## monoclinic Ga2O3, interstitial Cu atom (Cu_i)
DD-RSH-CAM results
remark: a lower state may be missing; this method missed its lab check on levels
emission width at 300 K (hole capture at charge +1): 0.73 eV

## m-HfO2, interstitial Co atom (Co_i)
DD-RSH-CAM results
remark: a lower state may be missing; this method missed its lab check on levels
emission width at 300 K (hole capture at charge +1): 0.65 eV